Crystal	Space group	System	Functional	Remark	Result	measured
Y$_2$IrAgC	P4/mmm	-	PBEsol	-	DOS within ~0.4 eV of E$_F$ 0.366 states/eV per atom; Γ-point frequency of the computational cell's topmost phonon branch 986.8 cm-1	-
Zr$_8$AgAuGa$_2$	P422	-	SG4	-	DOS within ~0.4 eV of E$_F$ 1.152 states/eV per atom; mixing enthalpy with respect to I422 Zr$_4$AgGa and I422 Zr$_4$AuGa 0.855 meV per atom	-
SrMg$_4$	Fmmm	-	PBEsol	-	DOS within ~0.4 eV of E$_F$ 0.631 states/eV per atom; Γ-point frequency of the computational cell's topmost phonon branch 274.5 cm-1	-
Ca$_4$ZnCd$_3$Si$_4$	Imm2	-	optB88-vdW	-	DOS within ~0.4 eV of E$_F$ 0.235 states/eV per atom	-
NbVF$_6$	I4/mmm	biaxially strained by +4.5% in the (001) plane	WC	-	DOS within ~0.4 eV of E$_F$ 0.488 states/eV per atom; largest local magnetic moment (spin contribution) 2.436 μ_B	-
Mn$_2$FePb	P4/mmm	-	r²SCAN	-	DOS within ~0.4 eV of E$_F$ 0.678 states/eV per atom; spin polarisation in the vicinity of the Fermi level -44.85 %; largest local magnetic moment (spin contribution) 3.969 μ_B	-
Hf$_2$InN$_2$	P2/m	-	optB86b-vdW	-	DOS within ~0.4 eV of E$_F$ 0.301 states/eV per atom	-
EuRuIrGe2	F222	-	r²SCAN	-	DOS within ~0.4 eV of E$_F$ 1.171 states/eV per atom; spin polarisation in the vicinity of the Fermi level 67.67 %; Γ-point frequency of the computational cell's topmost phonon branch 272.5 cm-1; largest local magnetic moment (spin contribution) 6.782 μ_B	-
NaCl-type LaS	-	-	r²SCAN	-	DOS within ~0.4 eV of E$_F$ 0.528 states/eV per atom; Γ-point frequency of the computational cell's topmost phonon branch 258.0 cm-1	-
CrPdFe$_4$	F$\bar{4}$3m	-	HSEsol	-	DOS within ~0.4 eV of E$_F$ 0.323 states/eV per atom; spin polarisation in the vicinity of the Fermi level -16.24 %; largest local magnetic moment (spin contribution) 3.802 μ_B	-
Co$_6$Zn$_3$SiGe$_2$	Cmmm	-	HISS	-	DOS within ~0.4 eV of E$_F$ 0.327 states/eV per atom; mixing enthalpy with respect to P4/mmm Co$_2$ZnSi and P4/mmm Co$_2$ZnGe 8.362 meV per atom	-
CuPbSeTe	Pmc2$_1$	keeping the SnPbSeTe lattice	HSE06	-	DOS within ~0.4 eV of E$_F$ 0.659 states/eV per atom	-
ordered NbS$_{0.75}$Se$_{1.25}$	P3m1	ε_[1$\bar{1}$00] = +2.4%, uniaxial	HISS	-	DOS within ~0.4 eV of E$_F$ 0.607 states/eV per atom	-
GeSn2	P3m1	-	vdW-DF-cx	-	DOS within ~0.4 eV of E$_F$ 0.151 states/eV per atom	-
MnVCo$_6$Ga$_4$	C2/m	-	GAM	doubtful	DOS within ~0.4 eV of E$_F$ 0.746 states/eV per atom; spin polarisation in the vicinity of the Fermi level -5.44 %; largest local magnetic moment (spin contribution) 3.450 μ_B	-
Ca6MgCd3Ga2	I4mm	-	PBEsol	-	DOS within ~0.4 eV of E$_F$ 0.612 states/eV per atom	-
Ti2MoAl3	P2/m	-	r²SCAN+D3(BJ)	-	DOS within ~0.4 eV of E$_F$ 0.581 states/eV per atom	-
pyrite-type PtSb$_2$	Pa$\bar{3}$	biaxially strained by -2.25% in the (001) plane	LDA	-	DOS within ~0.4 eV of E$_F$ 0.168 states/eV per atom; E$_{strain}$ 20.20 meV per atom; average in-plane stress (tensile positive) -6.694 GPa	-
LaLuCo$_2$Si$_2$	Imma	-	TM	-	DOS within ~0.4 eV of E$_F$ 0.541 states/eV per atom	-
Sc$_4$Bi$_2$AsTe	Cmmm	-	r²SCAN	-	DOS within ~0.4 eV of E$_F$ 0.390 states/eV per atom; Γ-point frequency of the computational cell's topmost phonon branch 253.5 cm-1; mixing enthalpy with respect to Cmmm Sc$_4$Bi$_3$Te and Cmmm Sc$_4$As$_3$Te 15.29 meV per atom	-
La$_2$Ni$_8$SiGe	Immm	-	BEEF-vdW	-	DOS within ~0.4 eV of E$_F$ 0.663 states/eV per atom; mixing enthalpy with respect to Cmmm LaNi$_4$Si and Cmmm LaNi$_4$Ge 0.229 meV per atom	-
La$_2$HfZrGe$_2$	C2/m	-	PBEsol	-	DOS within ~0.4 eV of E$_F$ 1.197 states/eV per atom; Γ-point frequency of the computational cell's topmost phonon branch 205.6 cm-1; mixing enthalpy with respect to I4/mmm LaZrGe and I4/mmm LaHfGe 0.629 meV per atom	-
Ca$_3$La$_3$Rh$_3$PdPt$_2$	C2	-	r²SCAN	-	DOS within ~0.4 eV of E$_F$ 0.335 states/eV per atom; Γ-point frequency of the computational cell's topmost phonon branch 193.4 cm-1; mixing enthalpy with respect to Amm2 CaLaRhPt and Amm2 CaLaRhPd -1.345 meV per atom	-
AlAu	P$\bar{6}$m2	(1,1) superlattice	r²SCAN	-	DOS within ~0.4 eV of E$_F$ 0.302 states/eV per atom; direction-averaged Drude plasma frequency 8.068 eV; ħω_p,ab 7.895 eV; ħω_p,c 8.403 eV; product of resistivity and electron mean free path, averaged over directions 9.612 10⁻¹⁶ Ω m²; basal-plane ρλ 10.14 10⁻¹⁶ Ω m²	-
Ti$_4$Ta$_4$CrMo	P$\bar{1}$	-	LDA	-	DOS within ~0.4 eV of E$_F$ 1.305 states/eV per atom	-
MgZr2N	C2/m	-	HISS	doubtful	DOS within ~0.4 eV of E$_F$ 0.395 states/eV per atom	-
Cd$_2$Cu$_4$S$_3$Se$_3$	P3m1	-	r²SCAN	-	DOS within ~0.4 eV of E$_F$ 0.711 states/eV per atom	-
TiTe$_3$	P2$_1$/m	-	r²SCAN+SOC	-	DOS within ~0.4 eV of E$_F$ 0.336 states/eV per atom	-
L12 MnPt$_3$	-	-	MGGAC	-	DOS within ~0.4 eV of E$_F$ 0.608 states/eV per atom; spin polarisation in the vicinity of the Fermi level 9.01 %; largest local magnetic moment (spin contribution) 4.061 μ_B	ordered moment 3.6 μB (Cu3Au type, for Mn, 77 K, neutron diffraction and magnetization)
LaCo$_3$B$_2$	P6/mmm	-	LDA+U	-	DOS within ~0.4 eV of E$_F$ 0.596 states/eV per atom	-
TiAl$_3$N$_4$	Pm$\bar{3}$m	-	PBEsol	-	DOS within ~0.4 eV of E$_F$ 0.170 states/eV per atom; VRH shear modulus G 202.9 GPa; E$_{VRH}$ 485.3 GPa; Γ-point frequency of the computational cell's topmost phonon branch 668.8 cm-1; mixing enthalpy with respect to Fm$\bar{3}$m AlN and Fm$\bar{3}$m TiN 153.0 meV per atom; Poisson's ratio from the Hill-averaged bulk and shear moduli 0.196	-
Ni$_4$Mg$_2$In$_5$Sn	P$\bar{4}$2m	-	SOGGA	-	DOS within ~0.4 eV of E$_F$ 0.485 states/eV per atom; mixing enthalpy with respect to P$\bar{4}$3m Ni$_4$Mg$_3$In$_5$ and P$\bar{4}$3m Ni$_4$In$_5$Sn$_3$ -3.791 meV per atom	-